DFT (LDA) gives MgCdSi2As4 in I-4 a B_0 of 70 GPa.
BEEF-vdW predicts that NiPt3Al8 in Pm-3m, No. 221 has a B_0 of 121 GPa.
MACE-MPA-0 (machine-learned potential) gives Sn3P4 in P-43m, No. 215 a B_0 of 41 GPa.
Stillinger-Weber (force field) gives Cd4Zn2SeS3Te2 in C2, No. 5 a B_0 of 62 GPa.
MACE-MPA-0 (machine-learned potential) gives DyRuSi3 in I4mm, No. 107 a B_0 of 113 GPa.
DFT-PBEsol predicts that Fe3GeAl2 in P4/mmm has a B_0 of 201 GPa.
PET-MAD-S 1.6 (machine-learned potential) predicts that Na2TiF6 in P-62m has a B_0 of 71 GPa.
DFT-PBEsol predicts that Y2ScN2 in Cm has a B_0 of 108 GPa.
MACE-MPA-0 (machine-learned potential) gives PdNiCuIn in I-4m2, No. 119 a B_0 of 133 GPa.
DFT-PBEsol gives Sc3IrGa5 in P-62m, No. 189 a B_0 of 111 GPa.
DFT-PBEsol predicts that Mg4Zn3O7 in I4/mmm, No. 139 has a B_0 of 172 GPa.
DFT-PBEsol predicts that CdFe2SiP in I4mm has a B_0 of 167 GPa.
DFT-PBEsol predicts that SrAgSi in P63/mmc has a B_0 of 57 GPa.
PET-OMAD-S (machine-learned potential) gives Ti4BN3 in Pm-3m, No. 221 a B_0 of 246 GPa.
DFT-PBEsol gives Zr4As3PTe2Se2 in P1 a B_0 of 101 GPa.
DFT-PBEsol predicts that CaSrSi in F-43m, No. 216 has a B_0 of 35 GPa.